PBEsol (partly with r2SCAN force constants) + T-matrix and Boltzmann transport gives Li on the C site in 4H-CSi (4H polytype, C k site, charge state -1, off-site Li resembling an interstitial-vacancy pair, free-carrier scattering neglected, directionally averaged) (remark: the same calculation in r2SCAN missed its lab check on dopants that give free carriers; the defect's scattering is probably a little low; from a small supercell, whose images affect the defect strongly) a defect density threshold for 10% suppression of κ_ph at T = 300 K of 4.2e+18 cm^-3 and a defect density threshold for 50% suppression of κ_ph at T = 300 K of 6.3e+19 cm^-3.